V2TiCN2 (space group P-6m2)
functional: PBEsol
density: 5.866 g/cm³
mean distance to the nearest neighbour: 2.080 Å
lattice constant a: 2.795 Å
lattice constant c: 7.941 Å
mean distance from the V site to its 6 nearest neighbours: 2.076 Å